DFT results

r²SCAN+U run on Fe8ZnCu3O16 in P1 finished: heat of formation = -1.46 eV atom⁻¹
r2SCAN meta-GGA run on W3V4Ti in P-4m2 finished: mass density = 11.29 g cm⁻³, cohesive energy of the solid = 5.93 eV atom⁻¹, N(EF) = 1.014 per eV per atom
r2SCAN meta-GGA run on Na2NiAlO4 in Imma finished: bulk modulus = 153 GPa
r²SCAN+rVV10 run on Cu2CoGeAs3 in P2/c finished: calculated energy band gap = 0.00 eV